When the Mg_Al-Hᵢ complex in rhombohedral LaAlO₃ (in its lowest form at each charge) is calculated with HSE06 (remark: rough, as the host's stress is far from linear; it may have changed its form; not checked against measurements), the strain-induced shift in formation energy for the lowest-energy defect orientation, uniaxial stress along [100], +1% strain, q = -2, EF = E_VBM is -255 meV.